Simulation summary

Compound & Space group & Theory & Theoretical smallest direct gap [eV] & measured \\
\hline
wurtzite CdS & P6_3mc, hexagonal & HSE06@PBE & 1.975 & band gap = 2.42 eV (bulk) \\